DFT results

We ran r2SCAN on HSE06 geometries on Sc incorporated on the Si sublattice (Sc_Si) in 4H-SiC (4H polytype, charge 0, spin 1/2, on the quasi-cubic site of Si, about Cs symmetry, nucleus: C with 4 Si at 1.87 to 1.89 Å, 2.95 Å from the atom with the most spin, mean of 2 alike) (remark: in a test radical the isotropic part was over 25% off the all-electron value) and found that its A_iso(¹³C) is 3.97 MHz and its ¹³C anisotropic hyperfine parameter b (A∥ = a + 2b) is 2.24 MHz. When Cd at a substitutional site (Cd_C) in cubic diamond (C) (charge -1, spin 1/2, about C3v symmetry, nucleus: C with 4 C at 1.52 to 1.55 Å, 5.38 Å from the atom with the most spin, mean of 3 alike) is calculated with PBEsol on HSE06 geometries (remark: a mean over unlike nuclei or directions), the A_iso(¹³C) is 9.94 MHz, the ¹³C anisotropic hyperfine parameter b (A∥ = a + 2b) is 1.40 MHz and the site spin magnetisation (Voronoi-cell integration) is 0.011 electrons.